First-principles data

compound, symmetry, method, electronic density of states near the Fermi level (within about 0.2 eV) [states/eV per atom], average Fermi velocity [10⁵ m/s]
cubic In2Ag, Fm-3m, LDA, 0.343, 12.77